With r2SCAN+rVV10, we obtain for Si(111) [Fd-3m] deposited on ZnGeO3(0001) [R-3] a work of separation of 1.13 J/m², a shortest distance across of 1.71 Å and an interface dipole of 1.10 eV.

With r2SCAN+rVV10 with HSE06 band edges, we obtain for MoSe2/MoS2 bilayer an electron barrier from the lower sheet into the upper of 0.336 eV.